DFT-HSE06 predicts that a lithium substitutional on gallium complexed with a chlorine substitutional on oxygen in beta-gallium oxide (C2/m) (charge +1, spin 1, on the Ga site with 4 O at a mean 1.84 Å and the O site with 3 Ga at a mean 1.91 Å, about Cs symmetry, nucleus: Cl with 1 Li at 2.24 Å and 2 Ga at 2.35 Å, part of the defect, 3.01 Å from the atom with the most spin) has a quadrupole coupling eQVzz/h of ³⁵Cl of 15.7 MHz, a field-gradient asymmetry η of 0.15, a net spin on the atom (in its Voronoi cell) of 0.021 electrons, a net s spin on the atom (in its PAW sphere) of 0.001 electrons and a net p spin on the atom (in its PAW sphere) of 0.019 electrons.